Tetrakis(tert-butoxo)hafnium adsorbed on a full inhibitor layer of ethanol (bound by EtOH + OH* → C2H5O* + H2O; 5.9 per nm²) on a-HfO2 slab with 6.7 surface OH per nm² (1.19 nm² surface unit cell) was studied in transition-state theory on r2SCAN+rVV10 (remark: not checked against measurements; crowded by its periodic images; one patch of a glass that a learned potential made; with estimated vibrations), where its Arrhenius activation energy of molecular desorption (250 °C) equals 0.87 eV, its log10 of the prefactor of molecular desorption in s⁻¹ (250 °C) equals 20.8, its log10 of the rate constant of molecular desorption in s⁻¹ (150 °C) equals 10.4 and its log10 of the rate constant of molecular desorption in s⁻¹ (250 °C) equals 12.5.

H2O adsorbed on a full inhibitor layer of methanesulfonic acid (bound by MeSO3H + OH* → CH3SO3* + H2O; 3.4 per nm²) on a-SiO2 slab with 4.1 surface OH per nm² (1.45 nm² surface unit cell) was studied in transition-state theory on optB88-vdW//r2SCAN+rVV10 (remark: r2SCAN+rVV10 missed its lab check on layers' densities and losses; one patch of a glass that a learned potential made; the slab has a lower form), where its Arrhenius activation energy of molecular desorption (250 °C) equals 0.52 eV, its log10 of the rate constant of molecular desorption in s⁻¹ (150 °C) equals 9.1, its log10 of the rate constant of molecular desorption in s⁻¹ (250 °C) equals 10.3, its log10 of the rate constant of molecular desorption in s⁻¹ (350 °C) equals 11.1 and its log10 of the rate constant of molecular desorption in s⁻¹ (450 °C) equals 11.6.

Within transition-state theory on optB88-vdW//r2SCAN+rVV10, (1-ethyl-1,4-cyclohexadiene)(ethylbenzene)ruthenium adsorbed on a full inhibitor layer of aniline (bound by aniline → C6H6N* + ½ H2; 4.5 per nm²), less one molecule per cell, on TiN(100) (clean surface) (1.78 nm² surface unit cell) (remark: not checked against measurements; its electronic state is in doubt; with estimated vibrations) is found to have a Arrhenius activation energy of molecular desorption (250 °C) of 1.00 eV, a log10 of the rate constant of molecular desorption in s⁻¹ (150 °C) of 7.2, a log10 of the rate constant of molecular desorption in s⁻¹ (250 °C) of 9.5 and a log10 of the rate constant of molecular desorption in s⁻¹ (350 °C) of 11.0.

Within transition-state theory on rev-vdW-DF2//r2SCAN+rVV10, trichloro(cyclopentadienyl)hafnium adsorbed on a full inhibitor layer of acetylacetone (enol) (bound by Hacac → C5H7O2* + ½ H2; 2.5 per nm²), less one molecule per cell, on Ru (0001), bare (1.57 nm² surface unit cell) (remark: not checked against measurements; with estimated vibrations) is found to have a Arrhenius activation energy of molecular desorption (250 °C) of 1.03 eV, a log10 of the rate constant of molecular desorption in s⁻¹ (150 °C) of 6.8, a log10 of the rate constant of molecular desorption in s⁻¹ (250 °C) of 9.2 and a log10 of the rate constant of molecular desorption in s⁻¹ (350 °C) of 10.8.

Within transition-state theory on optB88-vdW//r2SCAN+rVV10, 1-hexyne adsorbed on a-Si3N4 surface bearing 4.3 NH2 groups and 4.3 NH groups per nm² (1.16 nm² surface unit cell) (remark: not checked against measurements; one patch of a glass that a learned potential made; the slab has a lower form) is found to have a Arrhenius activation energy of molecular desorption (250 °C) of 0.77 eV, a log10 of the rate constant of molecular desorption in s⁻¹ (150 °C) of 8.0, a log10 of the rate constant of molecular desorption in s⁻¹ (250 °C) of 9.8, a log10 of the rate constant of molecular desorption in s⁻¹ (350 °C) of 11.0 and a log10 of the rate constant of molecular desorption in s⁻¹ (450 °C) of 11.8.

Within transition-state theory on r2SCAN+rVV10, HfI4 adsorbed on a-Al2O3 slab with 7.2 surface OH per nm² (1.11 nm² surface unit cell) (remark: not checked against measurements; includes a surface proton's move; one patch of a glass that a learned potential made; the slab has a lower form) is found to have a Arrhenius activation energy of molecular desorption (250 °C) of 2.27 eV, a log10 of the prefactor of molecular desorption in s⁻¹ (250 °C) of 18.8, a log10 of the rate constant of molecular desorption in s⁻¹ (150 °C) of -8.2, a log10 of the rate constant of molecular desorption in s⁻¹ (250 °C) of -3.0, a log10 of the rate constant of molecular desorption in s⁻¹ (350 °C) of 0.5 and a log10 of the rate constant of molecular desorption in s⁻¹ (450 °C) of 3.0.

Within transition-state theory on optB88-vdW//r2SCAN+rVV10, Hf(NO3)4 adsorbed on a-WO3 with 4.1 OH/nm² (W native oxide model) (1.46 nm² surface unit cell) (remark: not checked against measurements; one patch of a glass that a learned potential made) is found to have a Arrhenius activation energy of molecular desorption (250 °C) of 1.43 eV, a log10 of the rate constant of molecular desorption in s⁻¹ (150 °C) of 2.5, a log10 of the rate constant of molecular desorption in s⁻¹ (250 °C) of 5.8, a log10 of the rate constant of molecular desorption in s⁻¹ (350 °C) of 8.0 and a log10 of the rate constant of molecular desorption in s⁻¹ (450 °C) of 9.6.

Within transition-state theory on rev-vdW-DF2//r2SCAN+rVV10, bis(cyclopentadienyl)ruthenium adsorbed on a full inhibitor layer of ethanol (bound by EtOH → C2H5O* + ½ H2; 4.7 per nm²) on Cu (111), bare (1.48 nm² surface unit cell) (remark: not checked against measurements; the inhibitors move aside, over an unknown barrier; with estimated vibrations) is found to have a Arrhenius activation energy of molecular desorption (250 °C) of 0.34 eV, a log10 of the rate constant of molecular desorption in s⁻¹ (150 °C) of 12.2 and a log10 of the rate constant of molecular desorption in s⁻¹ (250 °C) of 13.0.

Within transition-state theory on rev-vdW-DF2//r2SCAN+rVV10, MoO2Cl2 adsorbed on a full inhibitor layer of butanethiol (bound by BuSH + OH* → C4H9S* + H2O; 2.7 per nm²), less one molecule per cell, on a-TiO2 slab with 4.1 surface OH per nm² (1.46 nm² surface unit cell) (remark: not checked against measurements; one patch of a glass that a learned potential made; with estimated vibrations) is found to have a Arrhenius activation energy of molecular desorption (400 °C) of 1.24 eV, a log10 of the rate constant of molecular desorption in s⁻¹ (250 °C) of 5.9, a log10 of the rate constant of molecular desorption in s⁻¹ (400 °C) of 8.6 and a log10 of the rate constant of molecular desorption in s⁻¹ (550 °C) of 10.3.

Within transition-state theory on r2SCAN+rVV10, tricarbonyl(cycloheptatriene)molybdenum adsorbed on a full inhibitor layer of bis(dimethylamino)dimethylsilane (bound by SiMe2(NMe2)2 → SiC4H12N* + C2H6N*; 1.3 per nm²) on W (110), bare (1.48 nm² surface unit cell) (remark: not checked against measurements; it binds more strongly between the inhibitors; with estimated vibrations) is found to have a Arrhenius activation energy of molecular desorption (250 °C) of 0.51 eV, a log10 of the prefactor of molecular desorption in s⁻¹ (250 °C) of 17.9, a log10 of the rate constant of molecular desorption in s⁻¹ (150 °C) of 11.8 and a log10 of the rate constant of molecular desorption in s⁻¹ (250 °C) of 13.0.

Trimethylindium adsorbed on a full inhibitor layer of aniline (bound by aniline → C6H6N* + ½ H2; 2.6 per nm²) on Mo (110), bare (1.54 nm² surface unit cell) was studied in transition-state theory on rev-vdW-DF2//r2SCAN+rVV10 (remark: not checked against measurements; its electronic state is in doubt; with estimated vibrations), where its Arrhenius activation energy of molecular desorption (250 °C) equals 0.55 eV, its log10 of the rate constant of molecular desorption in s⁻¹ (150 °C) equals 9.7, its log10 of the rate constant of molecular desorption in s⁻¹ (250 °C) equals 11.0 and its log10 of the rate constant of molecular desorption in s⁻¹ (350 °C) equals 11.9.

Tetrakis(tert-butoxo)hafnium adsorbed on Cu2O(100) with a bridging OH density of 5.6 nm⁻², as a model of the native oxide on Cu (1.43 nm² surface unit cell) was studied in transition-state theory on optB88-vdW//r2SCAN+rVV10 (remark: not checked against measurements; crowded by its periodic images; includes a rearrangement of the surface), where its Arrhenius activation energy of molecular desorption (250 °C) equals 1.39 eV, its log10 of the rate constant of molecular desorption in s⁻¹ (150 °C) equals 6.6, its log10 of the rate constant of molecular desorption in s⁻¹ (250 °C) equals 9.8 and its log10 of the rate constant of molecular desorption in s⁻¹ (350 °C) equals 11.9.

MoO2Cl2 adsorbed on a full inhibitor layer of butylphosphonic acid (bound by BuPO3H2 + OH* → PC4H10O3* + H2O; 4.5 per nm²), less one molecule per cell, on hydroxylated monoclinic ZrO2(-111), with 4.5 bridging OH per nm² (1.33 nm² cell) was studied in transition-state theory on r2SCAN+rVV10 (remark: not checked against measurements; the reference layer relaxed to a lower form; with estimated vibrations), where its Arrhenius activation energy of molecular desorption (400 °C) equals 0.95 eV, its log10 of the prefactor of molecular desorption in s⁻¹ (400 °C) equals 18.7, its log10 of the rate constant of molecular desorption in s⁻¹ (250 °C) equals 9.5, its log10 of the rate constant of molecular desorption in s⁻¹ (400 °C) equals 11.5 and its log10 of the rate constant of molecular desorption in s⁻¹ (550 °C) equals 12.8.

Within transition-state theory on rev-vdW-DF2//r2SCAN+rVV10, tetrakis(dimethylamido)hafnium adsorbed on a full inhibitor layer of bis(dimethylamino)dimethylsilane (bound by SiMe2(NMe2)2 → SiC6H17N2* + ½ H2; 0.7 per nm²) on Co (0001), bare (1.47 nm² surface unit cell) (remark: not checked against measurements; the inhibitors move aside, over an unknown barrier; with estimated vibrations) is found to have a Arrhenius activation energy of molecular desorption (250 °C) of 1.50 eV, a log10 of the rate constant of molecular desorption in s⁻¹ (150 °C) of 4.4, a log10 of the rate constant of molecular desorption in s⁻¹ (250 °C) of 7.8 and a log10 of the rate constant of molecular desorption in s⁻¹ (350 °C) of 10.1.